DFT (LDA) predicts that AgInSeS (Pm) (remark: doubtful: it includes the strain energy of another functional's geometry) has a ΔH_mix relative to AgInS2 (Pmn21) and AgInSe2 (Pmn21) of 3.073 meV per atom.